crystal	space group	system	method	remark	result
interstitial of N within the atomic layer of free-standing single-layer MoSi2N4	-	-	rev-vdW-DF2	the same atoms are lower as another defect; such values missed their lab check	donor level (+/0) above Ev 0.01 eV; donor level (+/0) below Ec 1.76 eV; defect level ε(+1/0) with respect to the vacuum level -5.57 eV; acceptor level (0/-) above Ev 0.71 eV; acceptor level (0/-) below Ec 1.06 eV; defect level ε(0/-1) with respect to the vacuum level -4.88 eV
sinoite (Si2ON2)	-	substitutional lithium on the silicon site	DD-RSH-CAM	the host's gap may be too wide	triple acceptor level (2-/3-) above Ev 4.10 eV; triple acceptor level (2-/3-) below Ec 4.01 eV
adatom of H on free-standing monolayer WS2 (2H) under 2% biaxial compression	-	-	HSE06	the same atoms are lower as another defect; such values missed their lab check	donor level (+/0) above Ev 1.19 eV; donor level (+/0) below Ec 1.36 eV; defect level ε(+1/0) with respect to the vacuum level -4.84 eV
wurtzite CdS	P63mc	C on Cd's site	G₀W₀@r2SCAN + r2SCAN+rVV10 relaxation energies	not converged with the cell's size; not checked against measurements	double donor level (2+/+) above Ev 1.27 eV; donor level (+/0) above Ev 2.37 eV
CdI2-type HfS2	-	substitutional tin on the hafnium site	DD-RSH-CAM	-	acceptor level (0/-) above Ev 1.72 eV; acceptor level (0/-) below Ec 0.33 eV
baddeleyite-type HfO2	-	substitutional sulfur on the oxygen site, 4e site, 3 Hf + 1 O neighbors, mean distance 2.19 Å	r2SCAN with HSE06 band edges	the host's gap may be too narrow; the carriers probably lie mostly on the host's atoms	transition level (2+/0) above Ev 1.93 eV; transition level (2+/0) below Ec 3.76 eV
zincblende SiGe	F-43m	hydrogen interstitial, ordered alloy, ground-state structure in each charge state	DD-r2SCAN	not checked against measurements	transition level (+/-) above Ev 0.46 eV; shift per unit pressure of the (+1/-1) defect level measured from the valence band edge, ET − EV -28 meV/GPa; d[EC − ε(+1/-1)]/dP 12 meV/GPa
2H-MoS2	-	substitutional germanium on the sulfur site	G₀W₀@r2SCAN + r2SCAN+rVV10 relaxation energies	not converged with the cell's size; not checked against measurements	double acceptor level (-/2-) above Ev 1.06 eV
rocksalt MgO	-	pair made of substitutional boron on the magnesium site and substitutional boron on the magnesium site, lowest formation energy configuration for each q	DD-r2SCAN	not checked against measurements	acceptor level (0/-) above Ev 7.58 eV; shift per unit pressure of the (0/-1) defect level measured from the valence band edge, ET − EV 49 meV/GPa; d[EC − ε(0/-1)]/dP 16 meV/GPa
4H-SiC	-	pair made of substitutional fluorine on the carbon site and a silicon-site vacancy, lowest formation energy configuration for each q	HSE06	not checked against measurements	acceptor level (0/-) above Ev 2.07 eV; shift per unit pressure of the (0/-1) defect level measured from the valence band edge, ET − EV 5 meV/GPa; d[EC − ε(0/-1)]/dP -3 meV/GPa
wurtzite GaN	-	pair made of substitutional fluorine on the nitrogen site and the hydrogen interstitial, lowest formation energy configuration for each q	HSE06	the pair may not be bound; not checked against measurements	transition level (3+/+) above Ev 1.19 eV; shift per unit pressure of the (+3/+1) defect level measured from the valence band edge, ET − EV -13 meV/GPa; d[EC − ε(+3/+1)]/dP 51 meV/GPa
B-Ta2O5	C2/c	Gd on Ta's site	DD-RSH-CAM	4f levels left out	acceptor level (0/-) above Ev 1.66 eV; acceptor level (0/-) below Ec 3.99 eV; double acceptor level (-/2-) above Ev 2.07 eV; double acceptor level (-/2-) below Ec 3.58 eV